Simulation summary

r²SCAN+rVV10 run on Ba2Ag4SnSb3 [#115] finished: formation enthalpy = -0.6 eV atom⁻¹
r²SCAN+rVV10 run on C7H4FeN3O2S2 [#2] finished: formation enthalpy = 0.0 eV atom⁻¹
DFT-r2SCAN run on CsMgCoH6 [#149] finished: formation enthalpy = -0.3 eV atom⁻¹
DFT-r2SCAN run on Sc2WFe5B2 [P4/mbm] finished: formation enthalpy = -0.1 eV atom⁻¹
DFT-r2SCAN run on Bi5TiNbWO15 [#5] finished: formation enthalpy = -2.0 eV atom⁻¹
DFT-r2SCAN run on SnSb2O6 [P-31m] finished: formation enthalpy = -1.5 eV atom⁻¹
r²SCAN+U run on BaNpO2(PO4)·H2O [#14] finished: formation enthalpy = -2.7 eV atom⁻¹
DFT-r2SCAN run on RaYbF5 [#15] finished: formation enthalpy = -4.1 eV atom⁻¹
r²SCAN+rVV10 run on C10H14B2CdCl4N2O4 [#2] finished: formation enthalpy = -0.6 eV atom⁻¹
DFT-r2SCAN run on VRh6Pd [#123] finished: formation enthalpy = -0.2 eV atom⁻¹
DFT-r2SCAN run on Cu7Al3 [C2/m] finished: formation enthalpy = -0.2 eV atom⁻¹
DFT-r2SCAN run on Cu6Zn3Ga2 [#12] finished: formation enthalpy = 0.0 eV atom⁻¹
DFT-r2SCAN run on La6AuGe2 [#71] finished: formation enthalpy = -0.6 eV atom⁻¹
r²SCAN+rVV10 run on BaSr2GeI8 [P2/m] finished: formation enthalpy = -1.5 eV atom⁻¹
DFT-r2SCAN run on La3Ce2PuN6 [#12] finished: formation enthalpy = -1.6 eV atom⁻¹
DFT-r2SCAN run on SrMgAu2Si [#119] finished: formation enthalpy = -0.6 eV atom⁻¹
r²SCAN+U run on PbNiPdO4 [#74] finished: formation enthalpy = -1.0 eV atom⁻¹
DFT-r2SCAN run on Hf6In2S [#225] finished: formation enthalpy = -0.5 eV atom⁻¹
r²SCAN+rVV10 run on Rb2RuCl5 [P4/mmm] finished: formation enthalpy = -1.6 eV atom⁻¹
DFT-r2SCAN run on Nb3PdAu [#107] finished: formation enthalpy = -0.2 eV atom⁻¹
DFT-r2SCAN run on MnRh4Ge2 [R-3m] finished: formation enthalpy = -0.5 eV atom⁻¹
DFT-r2SCAN run on BaIn2Al2 [#139] finished: formation enthalpy = -0.4 eV atom⁻¹
r²SCAN+rVV10 run on C13H9ClCu2N4 [#2] finished: formation enthalpy = 0.0 eV atom⁻¹
r²SCAN+rVV10 run on C21H48N3NaZn [#1] finished: formation enthalpy = -0.1 eV atom⁻¹
DFT-r2SCAN run on LaNiGa6 [#123] finished: formation enthalpy = -0.5 eV atom⁻¹
DFT-r2SCAN run on Ba2ZnF6 [#64] finished: formation enthalpy = -3.7 eV atom⁻¹
DFT-r2SCAN run on Sr2MgIr2 [#15] finished: formation enthalpy = -0.3 eV atom⁻¹
r²SCAN+rVV10 run on RbPaOCl4 [#12] finished: formation enthalpy = -2.6 eV atom⁻¹
DFT-r2SCAN run on Ca2Ir4GeP3 [#115] finished: formation enthalpy = -0.8 eV atom⁻¹
DFT-r2SCAN run on Sc3Zr2In4 [#12] finished: formation enthalpy = -0.4 eV atom⁻¹
r²SCAN+rVV10 run on Sb3Te2Se2 [#12] finished: formation enthalpy = -0.1 eV atom⁻¹
r²SCAN+U run on La4CuZnRh2O12 [#2] finished: formation enthalpy = -2.5 eV atom⁻¹